First-principles data

crystal, space group, case, functional, remark, result
a shorted capacitor of wurtzite Al0.67Sc0.33N (0001) between Mo(110) electrodes, -, "8 cation planes thick, ordered alloy with zigzag chains of the rarer cation, bcc Mo strained to fit the film, single domain, with Mg in place of all the outermost cations at its top interface, polarized toward the top interface", HSE06 band edges on the r²SCAN+rVV10 line-up, this method missed its lab check; an interface reacted, electron barrier (interface that the polarization points away from) 1.15 eV; electron barrier (interface that the polarization points toward) 1.35 eV; hole barrier (interface that the polarization points away from) 2.95 eV; hole barrier (interface that the polarization points toward) 2.75 eV
clean monoclinic ZrO2(-111) surface, -, "Cl atom (bonded to Si; Cl-Si 2.21 Å) of intact adsorbed Si2Cl6, θ = 0.75 nm⁻²", r²SCAN on r²SCAN+rVV10 geometries, "at best metastable, as a reacted form is lower", "Bader charge of Cl (ground state) -0.71 e; Bader charge of Cl (with the core hole, counting its charge) 0.01 e; adsorbate's gain of Bader electrons with the core hole (which overstates the charge transfer) 0.15"
C, Fd-3m, "B on C's site next to a vacancy of C, net spin 0 μB at charge +1 and 1 μB at charge 0", hybrid DFT (HSE06), "such barriers missed their lab check, and real ones can be far lower", classical capture barrier from the configuration-coordinate curves (hole capture at charge 0) 1.35 eV; Marcus capture barrier (hole capture at charge 0) 1.21 eV
amorphous Ga-Zn-O with Ga:Zn = 5:1, -, "O atom (bonded to 2 Ga and 1 Zn; 3.94 Å from the defect) at interstitial H (charge -1; as H on metal; nearest metals Ga at 1.7 Å, Ga at 1.9 Å, Ga at 2.7 Å, Ga at 3.3 Å and Ga at 3.4 Å)", LAK on r²SCAN geometries, "such values missed their lab check; a learned potential made the glass; usually not the lowest form at this charge; the sign means little, as η is near 1", quadrupole coupling C_Q of ¹⁷O 4.07 MHz
BN, F-43m, "Fe on B's site, charge +1, atom: B with 4 N at 1.54 to 1.57 Å, 2.6 Å from the defect", PBEsol ΔSCF on r²SCAN geometries, "such values missed their lab check, which had only other elements", core-level B 1s binding-energy shift (relative to the perfect crystal) 0.63 eV
HfSiO4, I41/amd, "P_Si-B_Si, charge -1, spin 1/2, about C1 symmetry, nucleus: O with 1 P at 1.68 Å and 2 Hf at 2.11 to 2.14 Å, 1.68 Å from the atom with the most spin", r²SCAN on HSE06 geometries, this charge is never the stable one, quadrupole coupling eQVzz/h of ¹⁷O -4.16 MHz; net spin on the atom (in its Voronoi cell) 0.164 electrons
WF6(a) → WF5(a) + F(a) on Si-terminated t-WSi2(112) predosed to a coverage of 6.4 Cl atoms/nm², -, A = 1.24 nm², optB88-vdW//rev-vdW-DF2, the same calculation in rev-vdW-DF2 missed its lab check on clean surfaces' barriers; the layer has a lower arrangement that the search missed; the surface itself rearranges; may include a further rebuilding of the surface, energy of the transition state relative to the gas-phase reactant 0.12 eV
SiHCl3* → SiCl3* + H* on Ru/Si-terminated CsCl-type RuSi(110) with 7.2 Cl/nm² preadsorbed, -, A = 0.97 nm², RPBE//rev-vdW-DF2, "the layer rearranges into a higher form than its reference, and a lower one may exist; a lower path may have been missed; DFT didn't follow the whole path; the reactant is unbound in this method, so this means little", activation barrier from the adsorbed reactant 2.12 eV
polar orthorhombic (Pca21) Hf0.5Zr0.5O2 with Mg on 6.25% of the cation sites and compensating vacancies on 3.12% of the O sites, -, "0% biaxially strained (001) film, disorder represented by a single Hf15Zr15Mg2O62 SQS, concerted polarization flip along the tetragonal pathway", r²SCAN+rVV10, the tetragonal structure is distorted, volume per cation site (at the transition state) 33.42 Å³; calculated band gap (at the transition state) 4.50 eV
diffusion of Sb along the Σ11 (113)[1-10] symmetric tilt GB in fcc Rh, -, -, DFT (r2SCAN), this method missed its lab check, energy of the substitutional Sb above the most stable state of Sb there 0.00 eV; energy of the pair of substitutional Sb and a vacancy on Rh sites above the most stable state of Sb there 1.00 eV
shorted FeCAP made of (001)-oriented Pca21 Hf0.5Zr0.5O2 and W(110) electrodes, -, "N = 8 cation planes, ordered solid solution, bcc W coherently strained to the film, abrupt single-domain slab, P measured from cubic Fm-3m fluorite, one monolayer of Nb in place of the top electrode's first plane, polarized toward the top interface", RPBE on r²SCAN+rVV10 geometries, the same calculation in HSE06 missed its lab check, electron barrier (interface that the polarization points away from) 1.27 eV; electron barrier (interface that the polarization points toward) 1.06 eV; hole barrier (interface that the polarization points away from) 2.89 eV; hole barrier (interface that the polarization points toward) 3.11 eV
Aurivillius-phase SrBi2Ta2O9, Cmc21, Cu on Bi's site, r²SCAN with HSE06 band edges, less sure for a partly filled d or f shell; the host's gap is unsure; this method missed its lab check, transition level above valence band (+3/0) 0.89 eV; transition level below conduction band (+3/0) 2.88 eV; transition level above valence band (0/-1) 1.60 eV; transition level below conduction band (0/-1) 2.16 eV; transition level above valence band (-1/-2) 3.27 eV; transition level below conduction band (-1/-2) 0.50 eV